Calculated properties

## Al7BN8 (space group Cm, No. 8), manganese substitutional on aluminum (MnAl), an ordered alloy, on the 4b site with 4 N neighbours at a mean 1.90 Å, in the growth that favours it most, with chemical potentials relative to the elements of -0.43 eV for Mn and -2.23 eV for Al
r2SCAN with HSE06 band edges results
remark: the host itself is unstable; the chemical potentials are unsure; the defect may not keep this charge in a larger cell; an unsure finite-size correction; not checked against measurements
energy of formation for net charge +4 with the electron chemical potential at the VBM: -1.76 eV

## baddeleyite-type HfO2, pair made of a lutetium substitutional on hafnium and a sulfur substitutional on oxygen (LuHf–SO), in its lowest form at each charge
hybrid DFT (HSE06) results
remark: not checked against measurements
Fermi level above EV at which the stable charge state changes between +3 and +1, for a hydrostatic volume change of -1.5%: 1.740 eV
Fermi level above EV at which the stable charge state changes between +3 and +1, for a hydrostatic volume change of +1.5%: 1.688 eV
ε(+3/+1) − E_VBM at -2% biaxial (001) strain: 1.741 eV
ε(+3/+1) − E_VBM at +2% biaxial (001) strain: 1.722 eV
thermodynamic transition level ε(+3/+1) relative to the valence band maximum, uniaxial stress along [100] giving -1% strain: 1.759 eV
thermodynamic transition level ε(+3/+1) relative to the valence band maximum, uniaxial stress along [100] giving +1% strain: 1.649 eV

## H/Si(001)-(2×1) (fully covered apart from the reacting sites), band of the rock of BH2 bonded to two Si (one mode per cell) at the reacting site after the step BH3(g) → BH2* + H* (at neighbouring atoms of two dimers in one row (bare Si and bare Si)), 2.4 nm² cell
rev-vdW-DF2 results
remark: the product may have lower forms
harmonic frequency: 581 cm^-1

## a 3-atom Re cluster on bare MgO(100), lowest heaped or upright form
r2SCAN+rVV10 results
shortest Re-Re distance in the cluster: 2.27 angstrom
shortest adsorbate–O(surface) distance: 2.06 angstrom
Q_Bader of the cluster: -0.30 e
total Hirshfeld spin moment of the cluster: 0.7 Bohr magnetons
cluster adhesion energy referenced to the unrelaxed gas-phase cluster in its supported shape (positive means bound): 3.73 eV

## Cu (space group Fm-3m, No. 225), palladium as a solute on the (100) face, unreconstructed, with the step along [011], on the vicinal (9 -1 1) surface with terraces 11.4 Å wide, one Pd per 7.6 Å of step, relative to Pd in place of a top-layer Cu atom in the terrace's middle
RPBE on rescaled PBEsol geometries results
remark: not checked against measurements
E_site (solute replacing Cu at the step edge): -0.02 eV
site energy of the solute embedded in the lower terrace in place of a top-layer copper atom at the step foot: -0.06 eV
energy of the adatom site at the step, with the extra Cu atom at its bulk chemical potential: 0.29 eV
site energy as a terrace adatom (extra Cu atom referenced to the bulk): 0.65 eV

## SiHCl3* → SiCl3* + H* step on Si-terminated t-MoSi2(112) at a (CH3)3CN precoverage of 2.4 nm⁻², 1.65 nm² cell
optB88-vdW//rev-vdW-DF2 results
remark: the same calculation in rev-vdW-DF2 missed its lab check on clean surfaces' barriers; the barrier may be too low, as DFT didn't follow the whole path
intrinsic activation energy of the surface step, from the adsorbed reactant: 0.60 eV
transition-state energy referenced to the vapour-phase reactant: 0.09 eV

## monoclinic ZrO2 (space group P21/c, No. 14), palladium substitutional on zirconium (PdZr), net spin 2 μB at charge +2 and 1 μB at charge +1, in a metastable form at charge +1
DD-r2SCAN results
remark: the same atoms are lower as another defect; such values missed their lab check
E(q = +2, Req of q = +1) − E(q = +2, Req of q = +2): 1.03 eV
SHR in charge state +2, from the geometry of charge state +1: 29
ħΩ (charge +2, +2/+1 configuration coordinate): 30 meV
E(q = +1, Req of q = +2) − E(q = +1, Req of q = +1): 0.99 eV
SHR in charge state +1, from the geometry of charge state +2: 26
ħΩ (charge +1, +2/+1 configuration coordinate): 31 meV

## 4H-SiC(000-1) with each top C singly capped by H, 6.1 H per nm² of which are replaced by Br, removal of one surface atom as SiBr4(g), 0.98 nm² cell
r2SCAN+rVV10 results
remark: not checked against measurements; an upper bound; on the hexagonally stacked one of this polytype's two terraces
removal energy of the most easily removed site found, with surface species providing any ligands: 4.05 eV

## intermediate of the gas-phase oxidative addition IrCp + CH4 → IrH(CH3)Cp, triplet, with both the old and the new bonds
ωB97M-V//ωB97X-D3(BJ) results
remark: not checked against measurements; strong spin-orbit coupling is left out
enthalpy change from the free reactants at 298 K: -78.0 kJ mol⁻¹

## O vacancy with added F near the interface of monoclinic HfO2(001) on amorphous SiO2, 0.8 Å into the monoclinic HfO2 from interface 2
DFT (r2SCAN) results
remark: one site in one model; a lower state of another sort isn't counted; not checked against measurements
passivation reaction energy (negative if exothermic) exchanging atoms with F2 molecules (Fermi level at mid-gap of monoclinic HfO2): -5.98 eV
passivation reaction energy (negative if exothermic) from HF, releasing 1/2 H2 (Fermi level at mid-gap of monoclinic HfO2): -3.16 eV

## amorphous In-Ga oxide (In:Ga = 1:5), O atom (neighbours Ga at 1.83 Å (which has 4 O), Ga at 1.89 Å (5 O), In at 2.14 Å (5 O)), defect-free, quenched sample 4, 1 eV broadening, energy scale calibrated to ZnO's measured peak
r2SCAN with a full core hole results
remark: not checked against measurements; a learned potential made the glass
oxygen K-edge photoabsorption cross section at peak 1 of 4: 0.99 Mb
O K-edge absorption cross section at the 2nd of 4 peaks: 0.94 Mb
O K-edge absorption cross section at the 3rd of 4 peaks: 0.60 Mb
cross section at the 4th of 4 maxima in the O K-edge XANES: 0.53 Mb

## clean W(110), C atom (in C12H30MoN4; bonded to N and 3 C; one of 2 alike) of reacted Mo(NtBu)2(NMe2)2 (split into C10H24MoN3 (on W) and C2H6N (on W)), coverage 0.67 per nm²
r2SCAN on r2SCAN+rVV10 geometries results
remark: other products may be lower
C Bader charge (ground state): 0.41 e
final-state partial charge on C from Bader analysis, including the charge of the core hole: -0.66 e
increase in the adsorbate's Bader electron population with the core hole (an overestimate of the charge transfer): 0.65
spread of the C 1s initial-state shifts across like atoms (highest minus lowest): 0.08 eV

## amorphous ternary oxide containing gallium and zinc in a mole ratio of 1 to 5, O atom (bonded to 4 Zn; 3.96 Å from the defect) at an O vacancy (charge 0; the missing O was bonded to 1 Ga and 3 Zn; nearest metals Ga at 1.5 Å, Zn at 1.6 Å, Zn at 2.7 Å, Zn at 2.8 Å and Zn at 3.1 Å)
LAK on r2SCAN geometries results
remark: such values missed their lab check; a learned potential made the glass
oxygen-17 quadrupolar coupling C_Q: 2.37 MHz

## Ti2CN (space group I41/amd, No. 141), yttrium substitutional on titanium (YTi), an ordered alloy
DFT (r2SCAN) results
remark: not checked against measurements
Y impurity formation energy, referenced to bulk Y and bulk Ti: 2.35 eV

## fluorinated rutile SnO2(110), with 4.7 terminal F and 4.7 bridging F per nm², recoil ejection of O from the surface, kick along the outward normal to the O atom, which has 3 O-Sn bonds to the surface and lies 2.02 Å below the highest atom, 1.29 nm² cell at 0 K
DFT (r2SCAN) results
mean d_O-Sn to the surface prior to the kick: 2.07 angstrom
net atomic charge from Bader analysis of the O atom about to be kicked: -1.27 e
mean partial charge from Bader analysis on the tin attached to it before momentum transfer: 2.61 e

## InF3(01-12), reaction In* + F* + H2O(g) → In(OH)* + HF(g) at a top In atom (originally bonded to 6 F), 1.17 nm² cell
ωB97M-V//r2SCAN+rVV10 results
remark: not checked against measurements
reaction energy of the ligand uptake step: 0.06 eV

## vacant O site near the amorphous Al2O3/monolayer WSe2 interface, 2.1 Å into the amorphous Al2O3 from interface 2, at a site bonded to 3 Al
r2SCAN+rVV10 results
remark: one site in one model; shallow levels aren't counted
charge state of lowest formation energy for EF from Ev to Ec of monolayer WSe2: 0.00 e

## adsorbed N2 on Si-terminated NbSi2(10-12) carrying 5.9 pre-adsorbed N per nm², 1.53 nm² cell
RPBE//rev-vdW-DF2 results
remark: the same calculation in rev-vdW-DF2 missed its lab check on clean surfaces; the surface itself rearranges; the layer rearranges into a lower form than its reference
E_ads (negative if bound): 0.64 eV
shift in adsorption energy vs. the clean surface (positive if weaker): 0.68 eV

## (101) surface of α-cristobalite SiO2 with a single-silanol density of 4.9 nm⁻², etch step (*O)TiF3 + H2O(g) → *OH + TiF3(OH)(g) (H2O breaking the last Ti-O back bond; once the site has reacted with 2 HF; Ti in place of the reacting Si atom; the site also has a dative bond to *OH), 1.63 nm² cell
HSE06-D3(BJ)//r2SCAN+rVV10 results
remark: r2SCAN+rVV10 missed its lab check on barriers; a higher saddle may lie on the way; the saddle covers only a later part of the step
E(TS) − E(adsorbed reactants): 0.95 eV
E(TS) − E(separated reactants): 0.38 eV
overall activation barrier including desorption (largest uphill energy difference from any state to a later one): 1.34 eV

## GaN, pair made of a calcium substitutional on gallium and a fluorine interstitial (Ca_Ga–F_i), charge -1, spin 1/2, about C1 symmetry, nucleus: N with 3 Ga at 1.89 to 2.04 Å and 1 Ca at 2.40 Å, with the most spin
PBEsol on HSE06 geometries results
¹⁴N isotropic hyperfine coupling constant: 17.0 MHz
¹⁴N anisotropic hyperfine constant b (A∥ = a + 2b): 27.6 MHz
quadrupolar coupling constant CQ for nitrogen-14: 2.51 MHz
net spin within the atom's Voronoi cell: 0.588 electrons

## amorphous ternary oxide containing indium and gallium in a mole ratio of 3 to 1, O atom (bonded to 3 In and 1 Ga; to 2 In and 1 Ga without the defect; 3.50 Å from the defect) at an O vacancy holding two H (charge 0; as two H on metals; the missing O was bonded to 3 In and 1 Ga; nearest metals In at 2.1 Å, Ga at 2.2 Å, In at 2.3 Å, In at 2.4 Å and In at 3.3 Å)
DFT (r2SCAN) results
remark: not checked against measurements; a learned potential made the glass; with the core hole its sign may differ
O 1s binding energy shift in the initial-state approximation, relative to the O mean in the pristine film: 0.22 eV
ΔEB(O 1s, initial state) with respect to the same site in the defect-free cell: 0.13 eV

## amorphous oxide with a metal composition of In:Ga:Zn = 1:1:2, Zn atom (bonded to 5 O; 3.20 Å from the defect) at an O vacancy with one H 2.2 Å away (charge -1; as H on metal; the missing O was bonded to 2 Ga and 1 Zn; the metals nearest to the vacant site are Ga at 1.6 Å, Zn at 1.7 Å, Ga at 2.7 Å, Zn at 3.1 Å and Zn at 3.2 Å)
DFT (r2SCAN) results
remark: not checked against measurements; a learned potential made the glass; metals trap two of the electrons, and in HSE06 such forms are almost never as stable as charge +1; includes a lasting rearrangement of the glass; without the cell's charged background, about 0.2 eV higher per unit of positive charge; with the core hole its sign may differ
Zn 1s binding energy shift in the initial-state approximation, relative to the Zn mean in the pristine film: 0.00 eV
ΔEB(Zn 1s, initial state) with respect to the same site in the defect-free cell: 0.34 eV

## the gas-phase protolysis TiF4 + CH3C(O)OH → Ti(CH3C(O)O)F3 + HF
transition-state theory with Eckart tunneling on ωB97M-V//ωB97X-D3(BJ) results
remark: this method missed its lab check on rates
log₁₀ reaction probability per collision (100 °C, high-pressure limit): -7.6
log₁₀ reaction probability per collision (200 °C, high-pressure limit): -7.1
log₁₀ reaction probability per collision (300 °C, high-pressure limit): -6.7
log₁₀ reaction probability per collision (400 °C, high-pressure limit): -6.4

## CuAl2 (space group I4/mcm, No. 140), interstitial N paired with Ti substituting for Al, θ phase structure, 96-site supercell, 1.92 Å apart, sharing 1 host neighbour, N beside 3 Al
DFT (r2SCAN) results
shortest N-Al interatomic distance: 1.88 angstrom

## fluorinated bixbyite Y2O3(111), with 3.1 F per nm², reaction Y(OCH3)2* + F* → Y vacancy + YF(OCH3)2(g) at a top Y atom (originally bonded to 3 O and 3 F), 1.94 nm² cell
HSE06-D3(BJ)//r2SCAN+rVV10 results
remark: not checked against measurements
desorption energy of the volatile etch product: 8.68 eV

## grain boundary diffusion of Cu along the Σ7 (321)[-111] symmetric tilt boundary in fcc Rh
RPBE results
remark: the same calculation in r2SCAN missed its lab check
E_segr vs the solute in its ground-state site in bulk Rh (<0 = bound): -0.17 eV

## rock-salt PbSe, antimony substitutional on selenium (SbSe)
DD-RSH-CAM results
remark: this method missed its lab check
highest stable charge state: 0.00 e
lowest stable charge state: -1 e

## InGaZnO4 (space group P2/m), Li on Zn's site next to Mg on Zn's site, Ga and Zn ordered in rows, charge 0, spin 1/2, about C1 symmetry, nucleus: Li with 4 O at 1.94 to 2.03 Å, part of the defect, 2.03 Å from the atom with the most spin
DD-PBE0 on HSE06 geometries results
⁷Li isotropic hyperfine coupling constant: -2.95 MHz
anisotropic ⁷Li hyperfine constant b (A∥ = a + 2b): 2.53 MHz
e²qQ/h for ⁷Li: -0.13 MHz
net spin within the atom's Voronoi cell: -0.005 electrons

## trimethylgallium (TMGa) on clean Ni(100), coverage 1.04 per nm², reacted: split into GaCH3 (on Ni) and 2 × CH3 (on Ni), 2 Ga-C bonds opened
vdW-DF2 results
remark: the same calculation in r2SCAN+rVV10 missed its lab check; other products may be lower
reactive adsorption energy relative to the gas-phase molecule (negative = exothermic): -1.30 eV

## AlN, tungsten substitutional on aluminum (WAl), net spin 1 μB at charge +2 and 2 μB at charge +1
DFT (r2SCAN) results
generalised configuration coordinate offset ΔQ between the +2 and +1 charge states: 1.41 amu^½ Å
ΔR_max between charge states +2 and +1: 0.09 angstrom

## interstitial oxygen near the interface between amorphous HfO2 and the underlying amorphous In2O3, 2.5 Å into the amorphous HfO2 from interface 1, bonded to 2 Hf + 1 O at charge +2, bonded to 3 Hf at charge -2, Fermi level at the VBM of amorphous In2O3, against O2 molecules
HISS results
remark: one site in one model; includes a wider rearrangement of the stack; the defect moves or rebonds away from this site; not converged with the cell's size; its depth differs with its charge; not checked against measurements
formation energy, charge state -2: 3.32 eV

## beta-Ga2O3 (010) (clean surface), surface Ga atom (bonded to 3 O, and to O of the adsorbate; 0.2 Å below the adsorbate-free surface's top heavy atom) beside intact adsorbed MeOH, coverage 0.73 per nm²
r2SCAN on r2SCAN+rVV10 geometries results
remark: the surface is metastable, as it has a lower form
Ga Bader charge (ground state): 1.88 e
final-state partial charge on Ga from Bader analysis, including the charge of the core hole: 2.28 e